Simulation summary

r2SCAN+rVV10 run on Sn-substituted perovskite SrHfO3 (4 Sn on Hf sites per 8 formula units), one quasi-random cell, stress-free, space group P-1 (remark: not checked against measurements) finished: oxygen character of the valence-band-edge states = 0.95, O contribution to the conduction band minimum = 0.39, Sn contribution to the conduction band minimum = 0.33, Hf contribution to the conduction band minimum = 0.23, Sr contribution to the conduction band minimum = 0.06
ωB97X-D3(BJ) run on gaseous TeMe(OtBu), name: (tert-butoxo)(methyl)tellurium finished: Hirshfeld charge q(Te) = 0.19 e, net Hirshfeld charge on the Me ligand = -0.02 e, Hirshfeld charge q(OtBu) = -0.17 e